DFT results

compound	symmetry	system	functional	remark	surface formation energy [J m⁻²]
Ga₂SiTe	P4̄m2, no. 115	(101) slab	DFT-r2SCAN	may be polar	0.79
Ti₃N₂	R3̄c, no. 167	(112̄6) slab	DFT-PBEsol	-	2.61
C40 tantalum disilicide	P6₄22, no. 181	(213̄0) slab	DFT-r2SCAN	-	2.36
Li₆Au	Cmcm, no. 63	(010) slab	DFT-r2SCAN	-	0.55
ThCr₂Si₂C	P4/mmm, no. 123	(100) slab	DFT-r2SCAN	-	1.83
Te₂BrCl	C2/m, no. 12	(101̄) slab	r2SCAN+rVV10	-	0.16
TaSb₃O₇	P1̄, no. 2	(100) slab	r2SCAN+rVV10	-	0.51
Pb₂TeO₅	C2/c, no. 15	(100) slab	DFT-r2SCAN	-	0.34
Ni₂₁Ge₂B₆	Fm3̄m, no. 225	(110) slab	DFT-r2SCAN	-	2.39
Mo3Co2N	P4132	(110) surface	DFT-r2SCAN	-	2.70
Y₅AuTe₄	I4/m, no. 87	(001) slab	DFT-r2SCAN	-	0.55
Sr3Au2	R-3	(11-26) surface	DFT-r2SCAN	-	0.54
LaVN3	C2/m	(111) surface	DFT-r2SCAN	-	0.77
Nb₂O₃ (niobium sesquioxide)	C2/c, no. 15	(310) slab	DFT-r2SCAN	-	1.81
Ba₃(BO₃)P	P6₃/mmc, no. 194	(101̄2) slab	r2SCAN+rVV10	-	0.80
Mn₆CoOs	Cmmm, no. 65	(100) slab	DFT-r2SCAN	-	2.07
alpha-CaAlF5	C2/c	(11-2) surface	DFT-r2SCAN	-	0.50
AgCuZnSnTe₄	I4̄, no. 82	(112) slab	r2SCAN+rVV10	-	0.47
luzonite-type In₃GaAs₄	P4̄3m, no. 215	(210) slab	r2SCAN+rVV10	-	0.92
In₄SnSb₂Se	I4̄2m, no. 121	(102) slab	r2SCAN+rVV10	-	0.54
HfZrO₄ (hafnium zirconate)	P4̄m2, no. 115	(001) slab	DFT-r2SCAN	-	1.39
TbScAgGa₃	P3m1, no. 156	(011̄2) slab	DFT-r2SCAN	-	1.22
Fe₂TiIn	Fm3̄m, no. 225	(311) slab	DFT-r2SCAN	-	1.80
Li₃ZnF₆	R3, no. 146	(011̄5) slab	r2SCAN+rVV10	-	0.54